{"formula": "ordered PbZr0.5Ti0.5O3", "sg": "R3m", "case": "Y-on-Pb substitution, Wyckoff 3a site with 9 O neighbours, mean distance 2.77 Å, chemical potentials set to the elemental phases", "xc": "r2SCAN with HSE06 band edges", "remark": "not checked against measurements", "formation energy with Fermi level in mid gap [eV]": -5.58, "most stable charge with Fermi level in mid gap [e]": 1}
{"formula": "h-BN", "sg": "P63/mmc", "case": "Fe-on-B substitution, each chemical potential set to the energy per atom of the pure element", "xc": "HSE", "remark": "a hybrid suits this metal reservoir poorly; not checked against measurements", "formation energy with Fermi level in mid gap [eV]": 5.54, "most stable charge with Fermi level in mid gap [e]": 0.00, "formation energy with Fermi level at valence band top (charge +1) [eV]": 4.85, "formation energy with Fermi level at valence band top (charge 0) [eV]": 5.54, "formation energy with Fermi level at valence band top (charge -1) [eV]": 9.22, "formation energy with Fermi level at valence band top (charge -2) [eV]": 14.46}
{"formula": "YAl3N4", "sg": "Cm", "case": "Zr-on-Al substitution, ordered alloy, Wyckoff position 2a, coordinated by 4 N at an average distance of 1.95 Å, chemical potentials referenced to the elemental phases", "xc": "HSE", "remark": "a hybrid suits this metal reservoir poorly; not checked against measurements", "formation energy with Fermi level in mid gap [eV]": -1.03, "most stable charge with Fermi level in mid gap [e]": 1, "formation energy with Fermi level at valence band top (charge +1) [eV]": -2.90, "formation energy with Fermi level at valence band top (charge 0) [eV]": 0.65}
{"formula": "anatase TiO2", "case": "Br-on-O substitution, each chemical potential set to the energy per atom of the pure element", "xc": "HSE", "remark": "not checked against measurements", "formation energy with Fermi level in mid gap [eV]": 3.52, "most stable charge with Fermi level in mid gap [e]": 1, "formation energy with Fermi level at valence band top (charge +5) [eV]": -4.40, "formation energy with Fermi level at valence band top (charge +3) [eV]": -1.62, "formation energy with Fermi level at valence band top (charge +1) [eV]": 1.68}
{"formula": "4H-SiC", "case": "Fe-on-C substitution, Wyckoff 2a site with 4 Si neighbours, mean distance 1.89 Å, chemical potentials set to the elemental phases", "xc": "r2SCAN with HSE06 band edges", "remark": "not checked against measurements", "formation energy with Fermi level in mid gap [eV]": 5.50, "most stable charge with Fermi level in mid gap [e]": 1}
{"formula": "hexagonal La2O3", "sg": "P-3m1", "case": "Pb on La's site, with the pure elements as reservoirs", "xc": "rev-vdW-DF2 with HSE06 band edges", "remark": "not checked against measurements", "formation energy with Fermi level in mid gap [eV]": 5.68, "most stable charge with Fermi level in mid gap [e]": -1}
{"formula": "rhombohedral Sb2Te3", "sg": "R-3m", "case": "C on Sb's site, with the pure elements as reservoirs", "xc": "HSE", "remark": "an unsure finite-size correction; not checked against measurements", "formation energy with Fermi level in mid gap [eV]": 4.33, "most stable charge with Fermi level in mid gap [e]": 0.00, "formation energy with Fermi level at valence band top (charge +1) [eV]": 4.21, "formation energy with Fermi level at valence band top (charge 0) [eV]": 4.33, "formation energy with Fermi level at valence band top (charge -1) [eV]": 4.59}
{"formula": "ordered Ga0.125Al0.875N", "sg": "Cm", "case": "Zn-on-Al substitution, ordered alloy, Wyckoff position 2a, coordinated by 4 N at an average distance of 1.90 Å, chemical potentials referenced to the elemental phases", "xc": "r2SCAN with HSE06 band edges", "remark": "not checked against measurements", "formation energy with Fermi level in mid gap [eV]": 3.34, "most stable charge with Fermi level in mid gap [e]": -1}